| compound | space group | system | functional | remark | result |
|---|---|---|---|---|---|
| ligand detachment from adsorbed Ir(cyclo[C(CHCH3)CHCHCHCH])(cod) to form Ir(cod)* and cyclo[C(CHCH3)CHCHCHCH]* on Ir(211) | - | cod: 1,5-cyclooctadiene | r²SCAN+rVV10//rev-vdW-DF2 | the same calculation in rev-vdW-DF2 missed its lab check; the barrier may be far too high, as the path may not begin at the reactant's lowest pose | activation barrier from the adsorbed reactant 0.67 eV |
| TiSi2 | Cmcm | Ti vacancy | r²SCAN | - | relaxation volume (216-site supercell) -5.0 Å³; distance from the vacant site to the nearest Si atom 2.44 Å |
| ferroelectric orthorhombic HfO2 | - | O vacancy, lowest-energy configuration for each charge state | DD-r²SCAN | its two charges lie on unlike sites or axes; not checked against measurements | transition level above valence band (+2/+1) 4.08 eV; pressure coefficient of the transition level's height above the valence band (+2/+1) -9 meV/GPa; pressure coefficient of the transition level's depth below the conduction band (+2/+1) 21 meV/GPa |
| amorphous HfO2 on amorphous InGaZnO4 | - | Zn atom (bonded to 4 O at 1.88 to 2.17 Å; at the interface) in a stack | HSE06 | one small model of the interface | intrinsic-atomic-orbital (IAO) charge of Zn (ground state) 1.51 e |
| (101)-oriented α-cristobalite SiO2 with a single-silanol surface concentration of 4.9 × 10¹⁴ cm⁻² | - | O atom (in C4H12NOSi; bonded to C and Si; accepting an H bond from O) of the adsorbed product of the step O-SiMe2(NMe2)* + N2O → O-SiMe(NMe2)(OMe)* + N2 (earlier: SiMe2(NMe2)2 binds at O-H and loses NMe2 as HNMe2), θ = 0.61 nm⁻² | PBEsol ΔSCF on r²SCAN+rVV10 geometries | not checked against measurements; the product may have lower forms | core-level O 1s binding-energy shift (relative to O bonded to N in gaseous N2O) -3.39 eV |
| aqueous oxidation of the Si-Si bond of Si(OH)-Si at a corner of a ten-atom cage cut from silicon and capped with H, as on a (111) face (a cluster model of silicon) by H2O2 | - | with 3 extra water molecules treated explicitly, 1 mol L⁻¹ etchant, oxidation via a multistep mechanism | r²SCAN-D4/SMD//B3LYP-D4 | this method missed its lab check; in ωB97M-V/SMD it lies below a neighboring minimum, so is no barrier from that side | Gibbs energy of the first transition state relative to the separated reactants (Si-O forms and H transfer, 25 °C) 66.3 kJ/mol |
| gas-phase reaction Se(OtBu)2 + H2O → Se(OH)(OtBu) + tBuOH | - | - | r²SCAN-D4//PBE0-D3(BJ) | not checked against measurements | reaction enthalpy at 298 K 14.5 kJ/mol |
| acid dissociation C4H5O5⁻ ⇌ C4H4O5²⁻ + H⁺ in aqueous solution | - | ligand, in any protonation state: L-malate | DLPNO-CCSD(T)/CBS//B3LYP-D4 plus ωB97M-V/SMD solvation with no outer waters and a literature proton hydration energy | the same calculation in ωB97M-V/SMD missed its lab check; the method's mean absolute error on like measurements is 3.2 log units | pKa at 25 °C 11.3 |
| amorphous 10:1:1 indium-gallium-zinc oxide | - | O atom (bonded to 4 In; 3.51 Å from the defect) at interstitial H (charge -1; as H on metal; nearest metals In at 1.9 Å, In at 2.2 Å, In at 2.5 Å, In at 3.4 Å and In at 3.6 Å) | HSE06 on r²SCAN geometries | such values missed their lab check; a learned potential made the glass; usually not the lowest form at this charge; includes a lasting rearrangement of the glass | quadrupole coupling C_Q of ¹⁷O 3.26 MHz |
| a free-standing (001) film of 4 cation layers cut from α-PbO2-type (Pbcn) TiO2 | - | indexed on a 4.5 × 5.5 × 4.9 Å cell, bare | r²SCAN+rVV10 | not checked against measurements; these methods wrongly put other TiO2 phases below rutile | energy relative to the bulk rutile (P42/mnm) phase 561.1 meV per cation; energy of the crystal that it was cut from relative to the bulk rutile (P42/mnm) phase -26.6 meV per cation |
| a-HfO2 on monolayer WSe2 | - | O dangling bond (backed by two Hf) (charge -1; 1.6 Å into the amorphous HfO2 from the interface; nearest its centre are O at 0.0 Å, Hf at 2.0 Å and Hf at 2.0 Å) in a stack | PBEsol on HSE06+D3(BJ) geometries | atoms' shifts narrowly missed their lab check; one small model of the interface | initial-state Se 3d binding-energy shift caused by the defect (one atom 3.5 Å from the defect's centre) -0.25 eV; initial-state O 1s binding-energy shift caused by the defect (one atom 3.6 Å from the defect's centre) -0.18 eV; initial-state O 1s binding-energy shift caused by the defect (mean over 2 atoms 3.7 Å from the defect's centre) -0.33 eV; initial-state Se 3d binding-energy shift caused by the defect (one atom 3.9 Å from the defect's centre) -0.12 eV; initial-state Hf 4f binding-energy shift caused by the defect (one atom 3.9 Å from the defect's centre) -0.18 eV; initial-state O 1s binding-energy shift caused by the defect (mean over 2 atoms 4.0 Å from the defect's centre) -0.31 eV |
| added nitrogen atom in amorphous Ta36Si14N50 | - | in one cell, at the most stable site, with nearby atoms Si 1.76, Ta 2.03, Ta 2.10, Ta 2.25 Å away | r²SCAN | a learned potential made the glass | Bader charge of N -1.81 e; rough partial volume of N 5.2 Å³; largest displacement of a host atom (one of Ta) 1.46 Å |
| Si-rich hydrogenated amorphous silicon nitride (a-SiN:H, 13 at.% H, Si52N56H16 supercell) | - | reaction Si-N + H2 → Si-H + H-N of one molecule with one Si-N bond, for one 1.85 Å Si–N bond chosen for its low-energy transition state, attacked Si coordinated by 4 N, leaving N by 3 Si, Si–N–Si angles 110° and 131° to that bond | r²SCAN+rVV10 | the glass is a bond-switching model | zero-point correction to the energy of the molecule beside the bond before it reacts (relative to the free gas and the empty glass) 0.06 eV; zero-point correction to the transition-state energy (relative to the free gas and the empty glass) 0.11 eV; zero-point correction to the reaction energy (from the free gas and the empty glass) 0.29 eV |
| gas-phase dissociative ionization e⁻ + SiH2(NCMe) → SiH(NCMe) + H⁺ + 2 e⁻ | - | NCMe: acetonitrile | PBE0-D3(BJ)//ωB97X-D3(BJ) | not checked against measurements | thermochemical threshold energy at 0 K 16.57 eV |
| native copper oxide modeled as Cu2O(100) with 5.6 bridging OH nm⁻² | - | reaction OH* + BuSH → SBu* + H2O (BuSH = butanethiol), surface cell area 1.43 nm² | HSE06-D3(BJ)//r²SCAN+rVV10 | not checked against measurements; the gaseous product is hardly bound there | reaction energy (from the separated reactants to the adsorbed products) -0.81 eV |
| MgO | Fm-3m | Cu on Mg's site, in its lowest form at each charge | HSE06 | not checked against measurements | relaxation volume (charge +1, Fermi level at the valence band top) -1.3 Å³; relaxation volume (charge +1, Fermi level at the conduction band bottom) 9.0 Å³ |
| 2D In2Se3 (monolayer, structure type α-In2Se3) | - | biaxial strain ε = +1%, uniform polarization switching, fixed cell | HSE06 on r²SCAN+rVV10 geometries | not checked against measurements; not at this method's own saddle | switching barrier 98.83 meV per 5-atom cell |
| C substituting for Si at the Σ11 (113)[1-10] symmetric tilt grain boundary in fluorite CoSi2 | - | 2.13 solute atoms per nm² | PBEsol + Landauer transport | the same calculation in r2SCAN missed its lab check on pure metals' clean boundaries | specific resistance added to the clean boundary's 0.16 fΩ m²; specific resistance 2.01 fΩ m²; mean electron reflection probability 61.9 %; Landauer conductance per area 0.3081 ×10¹⁵ S/m² |
| hcp-Ru STGB (10-11)[1-210] with O solute | - | 1 solute atom per 0.66 nm² | r²SCAN | not checked against measurements | free-surface segregation energy from an interstitial site in bulk Ru (negative if bound) (solute left where the cleavage finds it) -4.00 eV |
| gas-phase dissociation RuCp → Ru + Cp | - | - | PBE0-D3(BJ)//ωB97X-D3(BJ) | not checked against measurements; an atom's spin-orbit lowering may be too small | bond dissociation energy at 0 K 3.08 eV |
| reaction SiH2OC(CH3)(CHC(CH3)(O))* → acac* + SiH2* on Ni/Si-terminated NiSi(010) (axes b < a < c) | - | acac: acetylacetonate | RPBE//rev-vdW-DF2 | - | activation barrier from the adsorbed reactant 0.09 eV |
| Ti-site Fe dopant at a head-to-tail 90° domain wall on the (101) plane of tetragonal PbTiO3 | - | defect charge -1, position (0.5, 0.5, 0.5) in the cell of the nonpolar reference structure, wall area per defect 89 Å² | r²SCAN+rVV10 | - | shortest bond of Fe (at its best place at the wall) 1.84 Å; Bader charge of Fe (at its best place at the wall) 1.82 e; magnetic moment of Fe (at its best place at the wall) 4.02 μB; shortest bond of Fe (in its preferred domain) 1.84 Å; Bader charge of Fe (in its preferred domain) 1.82 e; magnetic moment of Fe (in its preferred domain) 4.02 μB |
| the gas-phase dissociative ionization e⁻ + CF3I → CF2I⁺ + F + 2 e⁻ | - | - | ωB97M-V//ωB97X-D3(BJ) | - | thermochemical threshold energy at 0 K 13.19 eV |
| FSG (SiOF) with 7 at.% F (modeled as Si36F8O68) | - | reaction Si-F + H2 → Si-H + HF of one molecule with one Si-F bond, typical-bond average, N = 3 | PBE0-D3(BJ) on r²SCAN+rVV10 geometries | the same calculation in r2SCAN+rVV10 missed its lab check on reaction energies; the glass is a bond-switching model | reaction energy (from the free gas and the empty glass, with the by-product removed to the gas, negative if favourable) 1.28 eV |